amorphous MoO3 with 4.1 OH per nm² (a model of molybdenum's native oxide) versus amorphous SiO2 with 4.1 OH per nm², initial uptake of bis(tert-butylimido)bis(dimethylamido)molybdenum with no inhibitor, precursor at 10 Pa
functional: transition-state theory on optB88-vdW//r2SCAN+rVV10 (no better than guessing on published processes)
remark: r2SCAN+rVV10 missed its lab check on sticking probabilities; first steps on ideal surfaces, not a film's selectivity; one patch of a glass that a learned potential made; the slab has a lower form; this approach missed its lab check on selectivity; uptake on SiO2 may be too high; uptake on oxidised Mo may be too high
log10 of the uptake rate ratio, surface-oxidized Mo versus SiO₂, 150 °C: 0.0
log10 of the uptake rate ratio, surface-oxidized Mo versus SiO₂, 250 °C: 0.0
log10 of the uptake rate ratio, surface-oxidized Mo versus SiO₂, 350 °C: 0.0

polar orthorhombic (Pca21) Hf₀.₅Zr₀.₅O₂ with Gd on 6.25% of the cation sites and compensating vacancies on 1.56% of the O sites, (111)-oriented film, ε = -3% (biaxial), one Hf₁₅Zr₁₅Gd₂O₆₃ special quasirandom structure, monodomain, x1 along the long cell axis, x3 along P referenced to fluorite
functional: r2SCAN+rVV10
remark: not checked against measurements
stiffness tensor element c11: 421 GPa
stiffness tensor element c22: 399 GPa
stiffness tensor element c33: 381 GPa
stiffness tensor element c23: 135 GPa
stiffness tensor element c13: 152 GPa
stiffness tensor element c12: 187 GPa